First-principles data

We ran HSE06 on orthorhombic MgSnPbTe3 in Imm2 ((100) in-plane biaxial strain of +3%) and found that its volume is 32.4 Å³/atom.